First-principles data

At the r²SCAN level, TaNb38O40 [P4] shows a calculated band gap E$_g$ of 0.00 eV. At the HSE06 level, Zr3Pt2CuIn2Sb [Amm2] shows a calculated band gap E$_g$ of 0.00 eV. According to r²SCAN, Gd2Mg3Si3O12 [I41/acd] has a calculated band gap E$_g$ of 4.71 eV. At the HSE06 level, triclinic Bi$_{17}$GdAs$_6$Te$_{18}$ [No. 1] shows a calculated band gap E$_g$ of 0.56 eV. According to HSE06, triclinic V$_{15}$IrIn$_{15}$SbO$_{64}$ [No. 1] has a calculated band gap E$_g$ of 1.90 eV. According to HSE06, cubic Mg$_{27}$Te$_{17}$Se$_6$S$_4$ [No. 216] has a calculated band gap E$_g$ of 2.71 eV. According to DD-r2SCANH with spin-orbit coupling, orthorhombic NbCa$_4$Li$_{10}$NaSi$_4$S$_{20}$ [No. 23] has a calculated band gap E$_g$ of 3.24 eV. In experiments on IrBaO3 (9R, C2/m), the optical gap is 0.15 eV (single crystal, approximate, gap opening below the 180 K magnetic transition). According to HSE06, orthorhombic IrBaO$_3$ [No. 62] has a calculated band gap E$_g$ of 0.00 eV. According to HSEsol, triclinic AlSi$_2$B$_4$O$_6$N$_4$H [No. 2] has a calculated band gap E$_g$ of 5.04 eV. According to HSE06, rhombohedral GaNiS$_2$Cl [No. 160] has a calculated band gap E$_g$ of 2.97 eV. As measured, Al2SiO5 (Pnnm) has a band gap of 9.2 eV (andalusite, 300 K, normal-incidence specular reflectance). According to DD-r2SCANH, andalusite (Al$_2$SiO$_5$) has a calculated band gap E$_g$ of 9.12 eV. According to PBEsol, hexagonal Ti$_5$GeSb$_3$ [No. 193] has a calculated band gap E$_g$ of 0.00 eV. At the HSE06 level, orthorhombic UCaO$_4$ [No. 65] shows a calculated band gap E$_g$ of 3.79 eV. At the HSE06 level, Ti4B2O11 [P2/c] shows a calculated band gap E$_g$ of 3.72 eV. At the HSE06 level, trigonal Mg$_2$Li$_4$SiSe$_2$ [No. 164] shows a calculated band gap E$_g$ of 1.02 eV. At the HSE06 level, trigonal BSe [No. 164] shows a calculated band gap E$_g$ of 3.42 eV. At the r²SCAN level, Ba2YAgO3Te [P4/nmm] shows a calculated band gap E$_g$ of 2.21 eV. At the r²SCAN level, monoclinic La$_2$C$_3$N$_6$ [No. 12] shows a calculated band gap E$_g$ of 3.05 eV. At the r²SCAN level, Mg4Au2O3 [P-3m1] shows a calculated band gap E$_g$ of 0.00 eV. According to r²SCAN, tetragonal Pd$_7$S$_2$ [No. 115] (spin-unpolarized) has a calculated band gap E$_g$ of 0.00 eV. According to r²SCAN, tetragonal HfZn$_4$Lu$_2$O$_4$S$_5$ [No. 119] has a calculated band gap E$_g$ of 3.11 eV. At the HSE06 level, monoclinic Ga$_3$In$_2$Na$_5$O$_{10}$ [No. 12] shows a calculated band gap E$_g$ of 4.29 eV. At the r²SCAN level, hexagonal Be$_3$SrO$_4$ [No. 190] shows a calculated band gap E$_g$ of 4.64 eV. According to HSE06, TcIn14Al16SnSb32 [P-42m] has a calculated band gap E$_g$ of 0.26 eV. According to r²SCAN, tetragonal Ti$_3$Mg$_5$Li$_2$O$_5$N$_3$F$_2$ [No. 123] has a calculated band gap E$_g$ of 0.00 eV. In the lab, SrBi2O6 (P-31m) shows a band gap of 1.93 eV (PbSb2O6 type). At the HSE06 level, SrBi2O6 [P-31m] shows a calculated band gap E$_g$ of 2.80 eV. At the r2SCAN+rVV10 level, monoclinic Y$_3$DyS$_6$ [No. 11] (remark: 4f levels left out) shows a calculated band gap E$_g$ of 1.04 eV. According to HSE06, SiS2 [I-42d] has a calculated band gap E$_g$ of 4.75 eV. At the r2SCAN+rVV10 level, orthorhombic In$_2$Sr$_9$As$_6$Te$_3$ [No. 59] shows a calculated band gap E$_g$ of 0.64 eV. At the DD-RSH-CAM with spin-orbit coupling level, rhombohedral ZnAg$_3$O$_4$ [No. 166] shows a calculated band gap E$_g$ of 1.13 eV. According to HSE06, monoclinic SnIn$_8$Hg$_2$Se$_3$S$_{13}$ [No. 8] has a calculated band gap E$_g$ of 1.11 eV. At the HSE06 level, orthorhombic SnAlPt$_2$NiHf$_3$Sb [No. 44] shows a calculated band gap E$_g$ of 0.81 eV.